Within DFT-r2SCAN, a neutral silver vacancy (site 2 of 2) in Ag2 Al1 Ga1 O4 in No. 82 (32 atoms per supercell, pure elements as reference) is found to have a defect formation energy of 1.23 eV.
A neutral Cl interstitial in TcCl3 in C2/m (32-atom cell, Cl-rich) was studied in vdW-DF-cx (remark: doubtful: it includes the strain energy of another functional's geometry), where its defect formation energy equals 1.34 eV.
Within optPBE-vdW, a neutral antimony-on-indium antisite defect (site 2 of 4) in In2 P1 Sb1 in No. 1 (32 atoms per supercell, pure elements as reference) (remark: doubtful: it includes the strain energy of another functional's geometry) is found to have a defect formation energy of 1.40 eV.
Within DFT-PBEsol, a neutral gallium interstitial in Cu1 Ga4 In1 Se8 in No. 111 (28 atoms per supercell, pure elements as reference) is found to have a defect formation energy of 1.94 eV.
A neutral palladium vacancy in Ba1 Pd1 Sn1 in No. 198 (24 atoms per supercell, pure elements as reference) was studied in DFT-r2SCAN, where its defect formation energy equals 1.44 eV.
A neutral arsenic vacancy in As1 Ga3 P2 in No. 186 (36 atoms per supercell, pure elements as reference) was studied in mBEEF (remark: doubtful: it includes the strain energy of another functional's geometry), where its defect formation energy equals 3.49 eV.
A neutral P-on-Al antisite (site 2 of 2) in Ga3Al4P7 in R3 (28-atom cell, from the pure elements) was studied in DFT-PBEsol, where its defect formation energy equals 2.97 eV.
Within DFT-PBEsol, a neutral tin vacancy (12-fold site) in Sn4 V6 Zr1 in No. 12 (33 atoms per supercell, pure elements as reference) (remark: doubtful: it relaxed to a cell whose proportions differ from the given one's by over 8%) is found to have a defect formation energy of 3.54 eV.
A neutral sulfur vacancy (site 3 of 4) in Mo2 S8 Sn1 W1 in No. 187 (48 atoms per supercell, pure elements as reference) was studied in HSE06+D3(BJ) (remark: doubtful: it includes the strain energy of another functional's geometry), where its defect formation energy equals 4.19 eV.
A neutral zinc interstitial in Hg1 Te2 Zn1 in No. 1 (24 atoms per supercell, pure elements as reference) was studied in DFT-r2SCAN, where its defect formation energy equals 0.61 eV.
A neutral lead-on-sulfur antisite defect (site 1 of 5) in Pb8 S5 Se3 in No. 6 (32 atoms per supercell, pure elements as reference) was studied in WC (remark: doubtful: it includes the strain energy of another functional's geometry), where its defect formation energy equals 3.26 eV.
A neutral iridium-on-scandium antisite defect in C15 ScIr2 (Ir-rich case, periodic cell with 24 atoms) was studied in DFT (LDA) (remark: doubtful: it includes the strain energy of another functional's geometry), where its defect formation energy equals 1.95 eV.
Within DFT-PBEsol, neutral hydrogen at an interstitial site in Cd3 Mg1 O6 Zn2 in No. 8 (24 atoms per supercell, pure elements as reference) is found to have a defect formation energy of 0.02 eV.
A neutral nickel-on-palladium antisite defect in Ni1 Pd2 Zn1 in No. 225 (32 atoms per supercell, pure elements as reference) was studied in DFT-r2SCAN (remark: doubtful: the cells may be in different spin or electronic states, so their differences needn't come from the stated change), where its defect formation energy equals 0.47 eV.
Within PET-OMat-S (machine-learned potential), a neutral magnesium vacancy in Mg1 Sn1 Ti2 in No. 123 (32 atoms per supercell, pure elements as reference) is found to have a defect formation energy of 1.32 eV.
Within DFT-HSE06, a neutral arsenic interstitial in As4 Ga1 In3 in No. 6 (32 atoms per supercell, pure elements as reference) (remark: doubtful: it includes the strain energy of another functional's geometry) is found to have a defect formation energy of 2.31 eV.
Within DFT-r2SCAN, a neutral carbon vacancy (site 2 of 4) in C4 Nb1 Ta6 V1 in No. 156 (48 atoms per supercell, pure elements as reference) is found to have a defect formation energy of 3.14 eV.
Within PET-OMAD-S (machine-learned potential), a neutral gallium vacancy (site 2 of 4) in Al1 As1 Ga4 Sb4 in No. 8 (30 atoms per supercell, pure elements as reference) is found to have a defect formation energy of 2.18 eV.
Within TM, a neutral silver-on-tin antisite defect in Ag1 Ba1 Sn1 in No. 129 (24 atoms per supercell, pure elements as reference) (remark: doubtful: it includes the strain energy of another functional's geometry) is found to have a defect formation energy of 1.17 eV.
Within PBEsol+D3, a neutral barium interstitial in Ba1 Ge1 O4 Sr1 in No. 11 (28 atoms per supercell, pure elements as reference) (remark: doubtful: it includes the strain energy of another functional's geometry) is found to have a defect formation energy of 0.02 eV.
Within DFT-r2SCAN, a neutral iridium vacancy (next to 10 Ir and 2 Zn) in Ir7 Zn1 in No. 225 (Zn-rich case, periodic cell with 32 atoms) (remark: doubtful) is found to have a defect formation energy of 1.76 eV.
A neutral Cl vacancy (4-fold site) in KGeCl3 in P-1 (30-atom cell, from the pure elements) was studied in DFT (LDA) (remark: doubtful: it includes the strain energy of another functional's geometry), where its defect formation energy equals 2.99 eV.
Within DFT-r2SCAN, a neutral Sr vacancy in Sr2In in I4/mmm (27-atom cell, In-rich) is found to have a defect formation energy of 1.12 eV.
A neutral tin vacancy (site 1 of 3) in Ca1 Sn4 Sr2 Zn3 in No. 115 (30 atoms per supercell, pure elements as reference) was studied in AM05 (remark: doubtful: it includes the strain energy of another functional's geometry), where its defect formation energy equals 1.21 eV.